With r2SCAN, we obtain for V diffusion along the (10-12)[1-210] symmetric tilt grain boundary in hcp Ru (remark: this method missed its lab check) an energy of the substitutional V above the most stable state of V there of 0.00 eV, an energy of the pair of substitutional V and a vacancy on Ru sites above the most stable state of V there of 1.55 eV and an energy of the V interstitial or interstitialcy above the most stable state of V there of 3.40 eV.